Computed values

Task: estimate the r²SCAN result for interstitial Mn (Mn_{i}) in tetragonal HfO2 (remark: this charge state isn't settled).
Answer: nearest-neighbour Mn–O distance, charge state +7 1.82 Å, nearest-neighbour Mn–O distance, charge state +6 1.82 Å, nearest-neighbour Mn–O distance, charge state +4 1.85 Å, nearest-neighbour Mn–O distance, charge state +3 1.86 Å, nearest-neighbour Mn–O distance, charge state 0 2.15 Å and nearest-neighbour Mn–O distance, charge state -2 2.01 Å